Ga4SnSb2Te [No. 121], Al_i center / r²SCAN+rVV10 (remark: with one Ga atom pushed out of its site, may include the filling of a band, with the framework broken) / binding energy of one added Al atom: -1.88 eV
BaLa8CoSi6O26 [No. 143], Al_i center / r²SCAN+U (remark: with the framework broken) / binding energy of one added Al atom: -0.65 eV